Calculated properties

α-cristobalite SiO2(101) with 4.9 single silanols per nm², C atom (in a molecule with no bond to the surface; bonded to H and 2 C; one of 5 alike) of intact adsorbed PhSH, coverage 0.61 per nm² by r2SCAN ΔSCF on r2SCAN+rVV10 geometries (remark: not checked against measurements) → core-level C 1s binding-energy shift (relative to C bonded to H and 2 C in gaseous PhSH, a mean over 5 such atoms) -0.10 eV, initial-state part of the C 1s shift (relative to C bonded to H and 2 C in gaseous PhSH, a mean over 5 such atoms) 0.61 eV, final-state (screening) part of the C 1s shift (relative to C bonded to H and 2 C in gaseous PhSH, a mean over 5 such atoms) -0.71 eV
a-HfO2 (6.7 F/nm²), C atom (bonded to 3 H and Al; C-Al 1.99 Å) of intact adsorbed AlMe3, adsorbed at an areal density of 0.84/nm² by PBEsol ΔSCF on r2SCAN+rVV10 geometries (remark: not checked against measurements; one small patch, and a learned potential made the glass; the surface is metastable, as it has a lower form) → core-level C 1s binding-energy shift (relative to C bonded to 3 H and Al in gaseous AlMe3) -0.76 eV
bare Mo(110), C atom (bonded to 2 H and 2 C; one of 2 alike) of intact adsorbed BuSH, coverage 0.89 per nm² by RPBE ΔSCF on r2SCAN+rVV10 geometries (remark: not checked against measurements; at best metastable, as a reacted form is lower; the hole is probably overscreened in this small cell; a charge-transfer final state, so the main line may lie higher) → core-level C 1s binding-energy shift (relative to C bonded to 2 H and 2 C in gaseous BuSH, the lower in binding energy of 2 such, after adding the adsorbate-free surface's work function) -0.98 eV
SiO2 on (11-20)-oriented SiC (4H polytype), C atom (bonded to 4 Si at 1.86 to 1.90 Å; 3.2 Å from the defect's centre; 6.8 Å into the 4H-SiC from the other interface) at Si on C's site (charge 0; 6.8 Å into the 4H-SiC from the interface) in a stack by r2SCAN ΔSCF on HSE06 geometries (remark: atoms' shifts narrowly missed their lab check; one small model of the interface) → core-level C 1s binding-energy shift (relative to the same atom without the defect) -0.04 eV